Al$_{2}$SbAs in P$\bar{4}$m2, substitutional Na on the Al site (Na$_{\mathrm{Al}}$), ordered phase of the alloy | r²SCAN+rVV10 | Bader charge of the Na atom (defect charge -2) 0.78 e
InAl3As4 in P-43m, interstitial Na, an ordered alloy | r²SCAN | Bader charge of the Na atom (defect charge +1) 0.79 e